First-principles data

| formula | space group | case | method | result |
|---|---|---|---|---|
| TaW3S7Te | P3m1, no. 156 | arsenic dopant on a sulfur site (site 3 of 7), 1 in every 28 substituted | rev-vdW-DF2 | average DOS within approximately ±0.4 eV of the Fermi level 0.294 states/eV per atom |
| Ba2MgAu3Ge4 | P-4m2, no. 115 | - | r2SCAN | average DOS within approximately ±0.4 eV of the Fermi level 0.354 states/eV per atom |
| TiHf6Zr2 | Amm2 | - | BLYP | average DOS within approximately ±0.4 eV of the Fermi level 1.084 states/eV per atom |
| Zr3Ta4C7 | C2/m | Hf substituting for Zr (site 1 of 2), 1 in 9 | vdW-DF3-opt2 | average DOS within approximately ±0.4 eV of the Fermi level 0.274 states/eV per atom |
| ZrPd5Zn4 | P4/mmm | Al substituting for Zn (site 2 of 2), 1 in 16 | r²SCAN+SOC | average DOS within approximately ±0.4 eV of the Fermi level 0.415 states/eV per atom |
| ordered Sn0.5Si0.125Ge0.375 | Pmm2, no. 25 | neutral missing tin atom (site 4 of 4), 32-atom simulation cell | HSE06 | average DOS within approximately ±0.4 eV of the Fermi level 0.178 states/eV per atom |
| Sc3Cu3SiGe2 | P31m, no. 157 | gold dopant on a copper site, 1 in every 9 substituted | HSE06 | average DOS within approximately ±0.4 eV of the Fermi level 0.131 states/eV per atom |
| L12 TiPd3 | Pm-3m | W substituting for Ti, 1 in 8 | AM05 | average DOS within approximately ±0.4 eV of the Fermi level 1.117 states/eV per atom |
| SrMg2Rh2 | I4/mmm, no. 139 | lead dopant on a magnesium site, 1 in every 10 substituted | SOGGA | average DOS within approximately ±0.4 eV of the Fermi level 0.461 states/eV per atom |
| PtV2Te6 | - | free-standing 2D crystal | HSE06 | average DOS within approximately ±0.4 eV of the Fermi level 0.264 states/eV per atom; spin polarization P close to the Fermi level 2.61 %; largest local spin magnetic moment μ_spin 2.000 μ_B |
| Pd6Sn2Te | P-62m | neutral Pd-on-Sn antisite, 27-atom cell | PBEsol | average DOS within approximately ±0.4 eV of the Fermi level 0.386 states/eV per atom |
| CoPd | P3m1, no. 156 | zinc dopant on a cobalt site (site 1 of 6), 16.7% Zn doping | LDA+SOC | average DOS within approximately ±0.4 eV of the Fermi level 1.153 states/eV per atom; total magnetic moment per cell 9.793 μ_B; largest local spin magnetic moment μ_spin 1.786 μ_B; maximum magnitude of the site-projected orbital moment 0.108 μ_B |
| YCo2Ge2 | Cmme, no. 67 | - | PBEsol | average DOS within approximately ±0.4 eV of the Fermi level 0.748 states/eV per atom |
| Mg2Y2Cu | C2/c, no. 15 | neutral missing magnesium atom, 30-atom simulation cell | r²SCAN+SOC | average DOS within approximately ±0.4 eV of the Fermi level 0.821 states/eV per atom |
| V3WMo4 | P4/mmm, no. 123 | neutral missing tungsten atom, 32-atom simulation cell | HSE06 | average DOS within approximately ±0.4 eV of the Fermi level 0.589 states/eV per atom |
| Mo2Ru4CuAl | R-3m, no. 166 | neutral missing ruthenium atom (8-fold site), 32-atom simulation cell | HSE06 | average DOS within approximately ±0.4 eV of the Fermi level 0.251 states/eV per atom |